First-principles data

With harmonic transition-state theory on rev-vdW-DF2, we obtain for the reaction Ru(cyclo[C(CH(CH3)2)CHCHC(CH2)CHCH])(chd)* → Ru(chd)* + cyclo[C(CH(CH3)2)CHCHC(CH2)CHCH]* on Ru(0001) (chd: 1,3-cyclohexadiene) (remark: this method missed its lab check on barriers; an adsorbate's ring lies on the surface, and has nearly left its metal) a 200 °C forward rate constant, log10(k/s⁻¹) of 4.6, a 300 °C forward rate constant, log10(k/s⁻¹) of 6.0 and a 400 °C forward rate constant, log10(k/s⁻¹) of 7.0.